Task: estimate the r²SCAN result for β-lithium aluminide.
Answer: net moment 0.00 μB/atom